## Ni(CH3)Cl(a) → NiCl(a) + CH3(a) at the Al-terminated Ni2Al3(10-11) surface
rev-vdW-DF2 results
remark: this method missed its lab check; the saddle has no imaginary mode on a rigid slab
activation barrier from the adsorbed reactant: 0.25 eV

## the reaction Ni(CH2CHCH2)* → Ni* + CH2CHCH2* on Si-terminated NiSi2(111) precovered with 15.6 Ni per nm², 1.15 nm² cell
optB88-vdW//rev-vdW-DF2 results
remark: the same calculation in rev-vdW-DF2 missed its lab check on clean surfaces' barriers; the saddle has no imaginary mode on a rigid slab; DFT didn't follow the whole path
activation barrier from the adsorbed reactant: 1.20 eV
reverse activation barrier from the separately adsorbed products: 0.60 eV

## the reaction cyclo[CCCHCHCH]* → CHCHCCCH* on Co/Si-terminated CoSi2(110)
rev-vdW-DF2 results
remark: this method missed its lab check; the surface itself rearranges; the barrier may be far too high, as the path may not begin at the reactant's lowest pose
activation barrier from the adsorbed reactant: 1.93 eV

## the reaction CH3CH2I* → CH2CH2I* + H* on Rh(111) precovered with 1.9 (MeCp) per nm², 1.57 nm² cell
optB88-vdW//rev-vdW-DF2 results
remark: the same calculation in rev-vdW-DF2 missed its lab check on clean surfaces' barriers; only an estimate, as no saddle converged; a reactant or product has no intact minimum; further bonds break past the saddle
activation barrier from the adsorbed reactant: 1.06 eV